1. ordered Sn0.1Ge0.2Si0.7 [Imm2], neutral Si-on-Ge antisite (next to 2 Si and 2 Sn), 50-atom cell, μi = μi(pure element): r²SCAN+SOC (remark: doubtful: it includes the strain energy of another functional's geometry) E_form 0.1 eV
2. Ni6Sb [P4/mmm], neutral vacancy on the Ni sublattice (site 2 of 3), supercell of 28 atoms, under antimony-rich conditions: DFT (PBEsol) E_form 1.7 eV
3. Rb2LaBiS4 [P2/m], neutral Bi-on-La antisite, 32-atom cell, μi = μi(pure element): SOGGA (remark: doubtful: it includes the strain energy of another functional's geometry) E_form 4.3 eV
4. InGa5P2As4 [Pmm2], neutral vacancy on the Ga sublattice (site 4 of 5), 24-atom cell, μi = μi(pure element): DFT (PBEsol) E_form 3.1 eV
5. Sr2Rh4ZnSn3 [P-4m2], neutral vacancy on the Sn sublattice (4-fold site), 30-atom cell, μi = μi(pure element): MACE-MPA-0 (machine-learned potential) E_form 2.3 eV
6. Ca3Pt2Ni7 [R-3m], neutral vacancy on the Ca sublattice (16-fold site), 36-atom cell, μi = μi(pure element): DFT (r2SCAN) (remark: doubtful: it includes the strain energy of another functional's geometry) E_form 2.4 eV
7. Sr3Nb2O7 [I4/mmm], neutral vacancy on the Nb sublattice, 24-atom cell, μi = μi(pure element): r²SCAN+D3(BJ)-ATM E_form 5.9 eV
8. Ag5Al [P4/mmm], neutral vacancy on the Ag sublattice (site 3 of 3), supercell of 24 atoms, under silver-rich conditions: hybrid DFT (HSE06) (remark: doubtful: it includes the strain energy of another functional's geometry) E_form 0.8 eV
9. HfTaNbC3 [P4mm], neutral C vacancy (next to 4 Nb and 2 Ta), 48-atom cell, from the pure elements: r²SCAN+SOC (remark: doubtful: it includes the strain energy of another functional's geometry) E_form 0.4 eV
10. La2CuMn3Ge4 [P-4m2], neutral La-on-Mn antisite (site 1 of 3), 30-atom cell, μi = μi(pure element): PET-OMat-S (machine-learned potential) E_form 1.6 eV
11. PtPd2Te6 [P-3m1], neutral interstitial C atom, 36-atom cell, μi = μi(pure element): vdW-DF3-opt1 (remark: doubtful: it includes the strain energy of another functional's geometry) E_form 4.0 eV
12. La3CdAlS7 [P63], neutral vacancy on the S sublattice (site 3 of 3), 24-atom cell, μi = μi(pure element): PET-OMAD-S (machine-learned potential) E_form 2.6 eV
13. Ti2C [P-3m1], neutral native C interstitial, supercell of 27 atoms, under titanium-rich conditions: rMS-RPBEl (remark: doubtful: it includes the strain energy of another functional's geometry) E_form 0.2 eV
14. In2Al2NP3 [P3m1], neutral vacancy on the N sublattice, 32-atom cell, μi = μi(pure element): rMS-RPBEl (remark: doubtful: it includes the strain energy of another functional's geometry) E_form 0.3 eV
15. Pb2Sn4Se5Te [P3m1], neutral vacancy on the Se sublattice (site 4 of 5), 36-atom cell, μi = μi(pure element): hybrid DFT (HSE06) (remark: doubtful: it includes the strain energy of another functional's geometry) E_form 2.3 eV
16. Zr3Ta2Ti3Si8 [Pm], neutral vacancy on the Ti sublattice (site 1 of 3), 32-atom cell, μi = μi(pure element): DFT (PBEsol) E_form 2.7 eV
17. MgLa14Bi [P4/mmm], neutral vacancy on the La sublattice (site 3 of 5), 32-atom cell, μi = μi(pure element): hybrid DFT (HSE06) (remark: doubtful: it includes the strain energy of another functional's geometry) E_form 1.2 eV
18. Sc2C3N6 [C2/m], neutral vacancy on the C sublattice (site 1 of 2), 33-atom cell, μi = μi(pure element): WC (remark: doubtful: it includes the strain energy of another functional's geometry) E_form 2.4 eV
19. La4Cu3S4O4 [Fmm2], neutral vacancy on the O sublattice (site 2 of 2), 30-atom cell, μi = μi(pure element): DFT (r2SCAN) E_form 3.4 eV
20. HgZn2S3 [R3], neutral vacancy on the Hg sublattice (site 2 of 2), 24-atom cell, μi = μi(pure element): DFT (PBEsol) E_form 2.7 eV
21. Sn2S3Te, neutral Sn vacancy (next to 5 S and 1 Te) in a sheet, 36-atom cell, from the pure elements: DFT-LDA (remark: doubtful: it includes the strain energy of another functional's geometry) E_form 2.0 eV
22. Nb5W2Mo5 [C2/m], neutral vacancy on the Nb sublattice (next to 6 Mo, 6 Nb and 2 W), 36-atom cell, μi = μi(pure element): hybrid DFT (HSE06) (remark: doubtful: it includes the strain energy of another functional's geometry) E_form 4.6 eV
23. HfGe3O8 [C2/m], neutral interstitial H atom, 36-atom cell, μi = μi(pure element): revTPSS (remark: doubtful: it includes the strain energy of another functional's geometry) E_form 1.7 eV
24. BaSi2 [P6/mmm], neutral interstitial S atom, supercell of 36 atoms, under barium-rich conditions: r²SCAN+SOC (remark: doubtful: it includes the strain energy of another functional's geometry) E_form 0.6 eV
25. TiMnGaC [P-6m2], neutral vacancy on the Mn sublattice, 32-atom cell, μi = μi(pure element): hybrid DFT (HSE06) (remark: doubtful: it includes the strain energy of another functional's geometry) E_form 2.2 eV
26. ordered Hg0.125Zn0.875S [Cm], neutral interstitial Cu atom, 32-atom cell, μi = μi(pure element): DFT (r2SCAN) E_form 2.3 eV
27. IrRhCuSi [F-43m], neutral vacancy on the Ir sublattice, 32-atom cell, μi = μi(pure element): MACE-MPA-0 (machine-learned potential) E_form 0.6 eV
28. Rh2Sb [Pnma], neutral vacancy on the Sb sublattice, supercell of 24 atoms, under rhodium-rich conditions: DFT (r2SCAN) E_form 2.4 eV
29. LaRh6Si3Sb [P-6m2], neutral vacancy on the Rh sublattice (4-fold site), 33-atom cell, μi = μi(pure element): DFT (r2SCAN) E_form 1.1 eV
30. InGa4P3As2 [I-4m2], neutral native P interstitial, 30-atom cell, μi = μi(pure element): DFT (PBEsol) E_form 2.9 eV
31. FeNb2S6, neutral vacancy on the S sublattice (site 1 of 3) in a sheet, 27-atom cell, μi = μi(pure element): SevenNet-0 (machine-learned potential) (remark: doubtful: it relaxed to a cell whose proportions differ from the given one's by over 8%) E_form 1.6 eV
32. Mg4SnSiO8 [P3m1], neutral Sn interstitial, 42-atom cell, from the pure elements: DFT (PBEsol) E_form 3.0 eV